Formula  System  Theory  Remark  Result
silicon-rich a-SiN:H ([H] = 13 at.%, cell composition Si52N56H16)  reaction Si-Si + HCl → Si-Cl + H-Si of one molecule with one Si-Si bond, for a typical Si–Si bond of 2.28 Å, with 2 N and 2 Si neighbors on the attacked atom and 2 N and 2 Si on the leaving atom, whose other bonds make angles of 86°, 102° and 119° with this bond  r2SCAN+rVV10  barely checked against measurements; the glass is a bond-switching model; other bonds change too; probably about 0.2 eV too low, to judge by coupled cluster on molecules; the highest of 2 saddles; the attacked bond doesn't fully break  ETS (vs. free gas + empty glass) 1.36 eV; activation energy Ea from the lowest-energy pre-reaction state at the bond 1.13 eV
α-cristobalite SiO2(101) with 4.9 F atoms per nm²  etch step (*O)2SiF2 + F(g) → (*O)SiF3 + *O• (F• breaking the Si-O back bond, from the Si side; once the site has reacted with 1 HF), lateral cell area of 1.63 nm²  ωB97M-V//r2SCAN+rVV10  r2SCAN+rVV10 missed its lab check on barriers; a barrierless path may exist; a structure isn't fully relaxed; semilocal DFT tends to lower or remove radicals' barriers  relative energy of the transition state, with the separated reactants as zero 0.05 eV
a-As2Se3  reaction As-Se + H2 → As-H + H-Se of one molecule with one As-Se bond, averaged over 3 representative bonds  rev-vdW-DF2 on r2SCAN+rVV10 geometries  barely checked against measurements; a learned potential made the glass; probably about 0.2 eV too low, to judge by coupled cluster on molecules; many such bonds gave no path; at some sites the attacked bond doesn't fully break  ETS (vs. free gas + empty glass) 1.53 eV; activation energy Ea from the lowest-energy pre-reaction state at the bond 1.12 eV
amorphous GeSe2  reaction Se-Se + CH3OH → Se-OCH3 + H-Se of one molecule with one Se-Se bond, at one 2.35 Å bond picked as typical, with the attacked Se bonded to 1 Se and 1 Ge, and the leaving Se to 1 Se and 1 Ge at an angle of 100° to the bond  r2SCAN+rVV10  barely checked against measurements; a learned potential made the glass; probably about 0.2 eV too low, to judge by coupled cluster on molecules; the highest of 2 saddles  ETS (vs. free gas + empty glass) 2.04 eV; activation energy Ea from the lowest-energy pre-reaction state at the bond 2.50 eV
amorphous SiOCN with 11% H (modelled as Si40O40N18C10H14)  reaction Si-C + HCl → Si-Cl + H-C of one molecule with one Si-C bond, at one 1.88 Å bond picked as typical, with the attacked Si bonded to 2 O, 1 N and 1 C, and the leaving C to 4 Si at angles of 105°, 111° and 122° to the bond  r2SCAN on r2SCAN+rVV10 geometries  barely checked against measurements; the glass is a bond-switching model; probably about 0.2 eV too low, to judge by coupled cluster on molecules; the highest of 2 saddles; a higher saddle may lie on the way  ETS (vs. free gas + empty glass) 2.00 eV; activation energy Ea from the lowest-energy pre-reaction state at the bond 2.20 eV
a-Hf2Si2O5N2  reaction Si-O + H2 → Si-H + H-O of one molecule with one Si-O bond, attack on Si bonded to 1 O and 3 N, cleaving one typical 1.63 Å bond to O that bridges 2 Si at 132°  rev-vdW-DF2 on r2SCAN+rVV10 geometries  barely checked against measurements; a learned potential made the glass; probably about 0.2 eV too low, to judge by coupled cluster on molecules; the search is unsure in glasses with a metal; the highest of 2 saddles; the attacked bond doesn't fully break; a higher saddle may lie on the way; the search may have missed a lower form  ETS (vs. free gas + empty glass) 2.35 eV; activation energy Ea from the lowest-energy pre-reaction state at the bond 2.51 eV
a-GeS2  reaction S-S + HBr → S-Br + H-S of one molecule with one S-S bond, at a representative 2.06 Å bond whose attacked S binds 1 S and 1 Ge and whose leaving S binds 1 S and 1 Ge at 94° to the bond  r2SCAN+rVV10  barely checked against measurements; a learned potential made the glass; probably about 0.2 eV too low, to judge by coupled cluster on molecules  ETS (vs. free gas + empty glass) 1.25 eV; activation energy Ea from the lowest-energy pre-reaction state at the bond 1.63 eV
Ge(111) with one H on each top Ge atom  etch step I(g) → I (on its neighbour Ge), with the surface's Ge-Ge parted (the first reaction of I• near the Ge-Ge back bond of (*Ge)GeI3; once the site has reacted with 2 HI), lateral cell area of 1.25 nm²  RPBE//r2SCAN+rVV10  r2SCAN+rVV10 missed its lab check on barriers; a barrierless path may exist; another bond may react more easily; its electronic state is in doubt; semilocal DFT tends to lower or remove radicals' barriers; without the halogen atom's spin-orbit coupling  relative energy of the transition state, with the separated reactants as zero -0.09 eV